At the PBEsol+SOC level, the (10-10) surface of Fe6SiGe2 (space group P-62m) (5.6 Å film) shows an average DOS within approximately ±0.2 eV of the Fermi level of 0.890 states/eV per atom, a largest single-site spin moment (m_max) of 2.475 μ_B and a magnitude of the largest atomic orbital magnetic moment of 0.078 μ_B. According to PBEsol, the (10-10) surface of Nb6C5N (space group P-31m) (13.8-Å-thick slab) has an average DOS within approximately ±0.2 eV of the Fermi level of 0.545 states/eV per atom. According to N12, the (10-11) surface of Ca4S3 (space group R-3m) (3.4-Å-thick slab) has an average DOS within approximately ±0.2 eV of the Fermi level of 0.478 states/eV per atom. According to r2SCAN+rVV10, the (110) surface of InSb-IV (space group Cmcm) (8.7 Å film) (remark: doubtful: the cells may differ in a second way, such as a distortion that only some of them made, so their differences needn't come from the stated change) has an average DOS within approximately ±0.2 eV of the Fermi level of 0.300 states/eV per atom. According to HSE12+SOC, the (101) surface of Zr4CoPt (space group P4/mcc) (8.3-Å-thick slab) has an average DOS within approximately ±0.2 eV of the Fermi level of 0.611 states/eV per atom. At the vdW-DF3-opt2 level, the (101) surface of Hf2Ti4In2C (space group I4/mmm) (4.9 Å film) shows an average DOS within approximately ±0.2 eV of the Fermi level of 1.466 states/eV per atom. According to r2SCAN, the (10-10) surface of Hf3Zr3GaSb2 (space group P-62m) (13.0 Å film) has an average DOS within approximately ±0.2 eV of the Fermi level of 0.938 states/eV per atom. At the HSE06 level, the (101) surface of hafnium diantimonide (HfSb2) (space group I4/mcm) (11.3-Å-thick slab) shows an average DOS within approximately ±0.2 eV of the Fermi level of 0.275 states/eV per atom. According to mBEEF, TiPtPdAu (space group I-4m2) has an average DOS within approximately ±0.2 eV of the Fermi level of 0.371 states/eV per atom and an average electron speed at the Fermi level of 5.050 10⁵ m/s. At the HSE06 level, the (11-20) surface of Ba2PtAl (space group R3m) (4.4-Å-thick slab) (remark: doubtful) shows an average DOS within approximately ±0.2 eV of the Fermi level of 0.375 states/eV per atom. According to HSE06, the (11-20) surface of Ru5Ni3 (space group P-6m2) (5.3-Å-thick slab) has an average DOS within approximately ±0.2 eV of the Fermi level of 0.826 states/eV per atom. According to r2SCAN, a (100)-oriented film of CaNi2Ga2 (~8 Å thick) has an average DOS within approximately ±0.2 eV of the Fermi level of 0.551 states/eV per atom. According to LDA, the (10-10) surface of BaNi2Ge (space group P6_3/mmc) (7.1-Å-thick slab) (remark: doubtful) has an average DOS within approximately ±0.2 eV of the Fermi level of 0.724 states/eV per atom. According to LDA, a (100)-oriented film of CaCuP2 (approximately 10 Å thick, indexed in the unit cell of the ordered structure) (remark: doubtful) has an average DOS within approximately ±0.2 eV of the Fermi level of 0.331 states/eV per atom. At the HSE03 level, the (100) surface of LaCoGe3 (space group I4mm) (6.5-Å-thick slab) shows an average DOS within approximately ±0.2 eV of the Fermi level of 0.339 states/eV per atom. According to LDA, the (100) surface of V5GaAl2 (space group I4/mmm) (5.5-Å-thick slab) has an average DOS within approximately ±0.2 eV of the Fermi level of 0.952 states/eV per atom. According to HSE06, the (11-20) surface of Ti3VCN3 (space group R3m) (4.4-Å-thick slab) has an average DOS within approximately ±0.2 eV of the Fermi level of 0.332 states/eV per atom. According to r2SCAN+SOC, Rb2Cu2HfTe4 (space group C2/m) has an average DOS within approximately ±0.2 eV of the Fermi level of 0.101 states/eV per atom. According to r2SCAN, a (100) film of BaMnN3 (about 8 Å thick (on the ordered crystal's own axes)) has an average DOS within approximately ±0.2 eV of the Fermi level of 0.408 states/eV per atom. At the PBEsol level, the (010) surface of YNb2O6 (space group C2/m) (3.8-Å-thick slab) shows an average DOS within approximately ±0.2 eV of the Fermi level of 0.319 states/eV per atom. At the AM05 level, the (110) surface of TiAuAl (space group I4mm) (8.3-Å-thick slab) shows an average DOS within approximately ±0.2 eV of the Fermi level of 0.949 states/eV per atom. At the PBEsol+SOC level, MnPdP (space group P4/nmm) shows an average DOS within approximately ±0.2 eV of the Fermi level of 0.412 states/eV per atom, a largest single-site spin moment (m_max) of 1.877 μ_B and a magnitude of the largest atomic orbital magnetic moment of 0.021 μ_B. At the HSE12s level, the (010) surface of PdAu2Sn4 (space group C2/m) (10.4-Å-thick slab) shows an average DOS within approximately ±0.2 eV of the Fermi level of 0.378 states/eV per atom. At the PBEsol level, the (100) surface of HfNbN2 (space group Pbcm) (12.2-Å-thick slab) shows an average DOS within approximately ±0.2 eV of the Fermi level of 0.460 states/eV per atom. At the PBEsol level, the (11-20) surface of HfZrN (space group P3m1) (11.3 Å film) shows an average DOS within approximately ±0.2 eV of the Fermi level of 0.761 states/eV per atom. At the BEEF-vdW level, a (100)-oriented film of Co3PtNi2 (film thickness ~11 Å, plane indexed on the ordered lattice, Pd replacing the outermost Ni atoms) shows an average DOS within approximately ±0.2 eV of the Fermi level of 1.073 states/eV per atom, a DOS spin polarization near E_F of -70.11 % and a largest single-site spin moment (m_max) of 1.896 μ_B. At the HSE06 level, the (010) surface of InGaAs2 (space group Amm2) (8.2 Å film) shows an average DOS within approximately ±0.2 eV of the Fermi level of 0.289 states/eV per atom. At the PBEsol level, the (001) surface of epsilon-Cu3Sn (space group Pmmn) (4.8-Å-thick slab) (remark: doubtful) shows an average DOS within approximately ±0.2 eV of the Fermi level of 0.342 states/eV per atom. At the HSE06 level, the (111) surface of RhIn2 (space group Fm-3m) (10.9-Å-thick slab) shows an average DOS within approximately ±0.2 eV of the Fermi level of 0.491 states/eV per atom. At the r2SCAN level, a (001)-oriented film of MgRuO4 (film thickness ~10 Å, plane indexed on the ordered lattice, S replacing the outermost O atoms) (remark: doubtful: the cells may be in different spin or electronic states, so their differences needn't come from the stated change) shows an average DOS within approximately ±0.2 eV of the Fermi level of 0.176 states/eV per atom. According to HSE06+D3(BJ), MoReS3Se (space group Cm) has an average DOS within approximately ±0.2 eV of the Fermi level of 0.346 states/eV per atom. At the optPBE-vdW level, the (11-20) surface of LaFe2Si (space group R-3m) (4.0 Å film) shows an average DOS within approximately ±0.2 eV of the Fermi level of 1.238 states/eV per atom, a DOS spin polarization near E_F of -15.02 % and a largest single-site spin moment (m_max) of 2.016 μ_B.